Computed values

BaCa₅Sr₂Ta₄O₁₈ (P6̄, no. 174) by MACE-MPA-0 (machine-learned potential) -> shear modulus (Hill average) 42.52 GPa, Young's modulus (Hill average) 110.5 GPa, highest zone-centre vibration of the computed cell 779.0 cm⁻¹, Poisson's ratio (Hill average) 0.299, longitudinal speed of sound in a polycrystal 5.219 km/s, transverse speed of sound in a polycrystal 2.794 km/s
HfTi₂SnC₄ (P3m1, no. 156) by GGA-PBEsol -> shear modulus (Hill average) 50.95 GPa, Young's modulus (Hill average) 137.6 GPa, elastic constant C11 247.5 GPa, elastic constant C12 148.7 GPa, elastic constant C13 117.8 GPa
TiPtSi (Pnma) by PET-OMAD-S (machine-learned potential) -> shear modulus (Hill average) 89.68 GPa, Young's modulus (Hill average) 232.0 GPa, Poisson's ratio (Hill average) 0.293, longitudinal speed of sound in a polycrystal 5.450 km/s, transverse speed of sound in a polycrystal 2.948 km/s, elastic Debye temperature 401.3 K
LuAgSe₂ (P2/m, no. 10) by PET-OMat-S (machine-learned potential) -> shear modulus (Hill average) 19.19 GPa, Young's modulus (Hill average) 50.91 GPa, Poisson's ratio (Hill average) 0.326, longitudinal speed of sound in a polycrystal 3.240 km/s, transverse speed of sound in a polycrystal 1.646 km/s, elastic Debye temperature 185.8 K
AgCu₂SbS₄ (I4̄2m, no. 121) by SevenNet-l3i5 (machine-learned potential) -> shear modulus (Hill average) 14.97 GPa, Young's modulus (Hill average) 41.64 GPa, elastic constant C11 76.29 GPa, elastic constant C12 59.67 GPa, elastic constant C13 56.78 GPa, elastic constant C33 74.37 GPa
Cd₃Sn (Pm3̄m, no. 221) by HSE -> shear modulus (Hill average) 6.12 GPa, Young's modulus (Hill average) 17.62 GPa, elastic constant C11 69.66 GPa, elastic constant C12 38.51 GPa, elastic constant C13 40.71 GPa, elastic constant C33 60.89 GPa
TiMo₅Ge₂ (P4̄m2, no. 115) by MACE-MPA-0 (machine-learned potential) -> shear modulus (Hill average) 106.7 GPa, Young's modulus (Hill average) 279.6 GPa, elastic constant C11 445.7 GPa, elastic constant C12 168.9 GPa, elastic constant C13 150.6 GPa, elastic constant C33 388.5 GPa
Y₄As₃N (Pm3̄m, no. 221) by vdW-DF2 -> shear modulus (Hill average) 55.71 GPa, Young's modulus (Hill average) 134.6 GPa, highest zone-centre vibration of the computed cell 216.6 cm⁻¹, Poisson's ratio (Hill average) 0.208, longitudinal speed of sound in a polycrystal 5.422 km/s, transverse speed of sound in a polycrystal 3.291 km/s
ZnAlAsS (R3m, no. 160) by PET-OMat-S (machine-learned potential) -> shear modulus (Hill average) 35.94 GPa, Young's modulus (Hill average) 90.93 GPa, elastic constant C11 117.6 GPa, elastic constant C12 40.11 GPa, elastic constant C13 33.32 GPa, elastic constant C33 131.9 GPa
PdPt₃Zn₄ (P4/mmm, no. 123) by PET-OMAD-S (machine-learned potential) -> shear modulus (Hill average) 65.86 GPa, Young's modulus (Hill average) 175.8 GPa, elastic constant C11 284.8 GPa, elastic constant C12 107.7 GPa, elastic constant C13 149.5 GPa, elastic constant C33 214.9 GPa
Zn2Cd3S2Te3 (Imm2) by PET-MAD-S 1.6 (machine-learned potential) -> shear modulus (Hill average) 18.13 GPa, Young's modulus (Hill average) 48.34 GPa, highest zone-centre vibration of the computed cell 289.1 cm⁻¹, energy of mixing from Cd5S2Te3 and Zn5S2Te3 in the Imm2 structure -2.760 meV/atom, Poisson's ratio (Hill average) 0.333, longitudinal speed of sound in a polycrystal 3.674 km/s
BaPt₃Ga₂ (P6/mmm, no. 191) by GGA-PBEsol -> shear modulus (Hill average) 62.66 GPa, Young's modulus (Hill average) 163.0 GPa, elastic constant C11 217.2 GPa, elastic constant C12 79.63 GPa, elastic constant C13 95.84 GPa, elastic constant C33 258.4 GPa
AgTaCu₂ (P6̄m2, no. 187) by PET-OMAD-S (machine-learned potential) -> shear modulus (Hill average) 28.83 GPa, Young's modulus (Hill average) 81.04 GPa, elastic constant C11 176.8 GPa, elastic constant C12 155.9 GPa, elastic constant C13 87.95 GPa, elastic constant C33 266.0 GPa
RhPtCu₂Te₈ (C2/m, no. 12) by PET-OMat-S (machine-learned potential) -> shear modulus (Hill average) 19.73 GPa, Young's modulus (Hill average) 48.58 GPa, highest zone-centre vibration of the computed cell 197.4 cm⁻¹, energy of mixing from PtCuTe4 and RhCuTe4 in the P2/m structure -0.875 meV/atom, Poisson's ratio (Hill average) 0.231, longitudinal speed of sound in a polycrystal 2.683 km/s
Ba₂HgAsSb (P2₁/m, no. 11) by PET-OMAD-S (machine-learned potential) -> shear modulus (Hill average) 16.22 GPa, Young's modulus (Hill average) 41.04 GPa, Poisson's ratio (Hill average) 0.265, longitudinal speed of sound in a polycrystal 2.846 km/s, transverse speed of sound in a polycrystal 1.610 km/s, elastic Debye temperature 161.9 K
InAl₃AsSb₃ (R3m, no. 160) by PET-OMat-S (machine-learned potential) -> shear modulus (Hill average) 26.77 GPa, Young's modulus (Hill average) 67.91 GPa, elastic constant C11 90.03 GPa, elastic constant C12 32.14 GPa, elastic constant C13 25.35 GPa, elastic constant C33 94.56 GPa
Pb₄CdHgS₄Se₂ (P1, no. 1) by PET-OMat-S (machine-learned potential) -> shear modulus (Hill average) 11.66 GPa, Young's modulus (Hill average) 29.69 GPa, highest zone-centre vibration of the computed cell 249.0 cm⁻¹, energy of mixing from Pb2CdS2Se and Pb2HgS2Se in the Cm structure 0.076 meV/atom, Poisson's ratio (Hill average) 0.273, longitudinal speed of sound in a polycrystal 2.304 km/s
Ti₄ZnInC₂ (P6̄m2, no. 187) by MACE-MPA-0 (machine-learned potential) -> shear modulus (Hill average) 71.67 GPa, Young's modulus (Hill average) 182.6 GPa, elastic constant C11 255.9 GPa, elastic constant C12 103.8 GPa, elastic constant C13 79.28 GPa, elastic constant C33 192.4 GPa
TiInSeS (R3m, no. 160) by MACE-MPA-0 (machine-learned potential) -> shear modulus (Hill average) 17.86 GPa, Young's modulus (Hill average) 46.21 GPa, elastic constant C11 90.46 GPa, elastic constant C12 21.93 GPa, elastic constant C13 20.89 GPa, elastic constant C33 45.21 GPa
LuSc₃N₂O₃ (Cm, no. 8) by SevenNet-l3i5 (machine-learned potential) -> shear modulus (Hill average) 64.46 GPa, Young's modulus (Hill average) 165.4 GPa, highest zone-centre vibration of the computed cell 730.0 cm⁻¹, energy of mixing from Lu4N2O3 and Sc4N2O3 in the C2/m structure 8.015 meV/atom, Poisson's ratio (Hill average) 0.283, longitudinal speed of sound in a polycrystal 6.253 km/s
RbKCaH₄ (I4mm, no. 107) by GGA-PBEsol -> shear modulus (Hill average) 13.88 GPa, Young's modulus (Hill average) 33.75 GPa, elastic constant C11 44.50 GPa, elastic constant C12 7.06 GPa, elastic constant C13 9.05 GPa
ZrNi₂Cu (I4̄m2, no. 119) by EAM (force field) -> shear modulus (Hill average) 29.14 GPa, Young's modulus (Hill average) 80.98 GPa, elastic constant C11 136.0 GPa, elastic constant C12 125.9 GPa, elastic constant C13 105.8 GPa, elastic constant C33 152.7 GPa
InGa₂AsP₂ (I4̄m2, no. 119) by PET-MAD-S 1.6 (machine-learned potential) -> shear modulus (Hill average) 38.86 GPa, Young's modulus (Hill average) 97.75 GPa, elastic constant C11 126.0 GPa, elastic constant C12 24.51 GPa, elastic constant C13 50.17 GPa, elastic constant C33 103.7 GPa
SrAl₂O₄ (Pnma, no. 62) by rigid-ion Morse (force field) -> shear modulus (Hill average) 73.62 GPa, Young's modulus (Hill average) 187.9 GPa, Poisson's ratio (Hill average) 0.276, longitudinal speed of sound in a polycrystal 7.074 km/s, transverse speed of sound in a polycrystal 3.934 km/s, elastic Debye temperature 600.4 K